Calculated properties

ScMgB4 (Pmmm) / DFT (r2SCAN) / shear modulus μ 168 GPa / Young's modulus (Y) 382 GPa
Y3InTe6 (I41/amd), (001) surface / DFT (r2SCAN) / surface energy γ 0.27 J m-2